Calculated properties

Q: What does r²SCAN+D3(BJ) give for Ba2Pt3(110) [Cmce] (d_slab = 4.9 Å)?
A: The electron affinity χ is 2.63 eV.